First-principles data

| Crystal | System | Functional | Remark | Nearest surface Si distance from adsorbate W [Å] | Nearest surface Si distance from adsorbate Cl [Å] | Longest intra-adsorbate W-Cl bond length [Å] |
|---|---|---|---|---|---|---|
| WCl4 adsorbed on the silicon-terminated (112) face of tetragonal WSi2 already carrying 14.5 silicon adatoms per square nanometer | 1.24 nm² cell | rev-vdW-DF2 | the surface itself rearranges; an adsorbed state may be short-lived; the search may have missed a lower arrangement of the layer | 2.46 | 2.25 | 2.52 |